We ran WC on tetragonal AlCu2Nb (space group P4/mmm, No. 123) (remark: doubtful: it includes the strain energy of another functional's geometry) and found that its enthalpy of formation is -0.12 eV/atom.
We ran MS-PBEl on tetragonal GaAlNi2Fe4 (space group P-4m2, No. 115) (1 + 1 superlattice) and found that its V/N is 11.6 Å³ per atom.